low-density non-crystalline InGaZnO₄ (mass density 4.75 g/cm³), O atom (bonded to 1 In and 2 Zn; 3.10 Å from the defect) at interstitial H (charge +1; as a hydroxyl; nearest metals In at 2.6 Å, In at 2.7 Å, Zn at 3.0 Å, Zn at 3.6 Å and Zn at 3.8 Å) by HSE06 on r2SCAN geometries (remark: such values missed their lab check; a learned potential made the glass) -> ¹⁷O QCC (C_Q) 4.70 MHz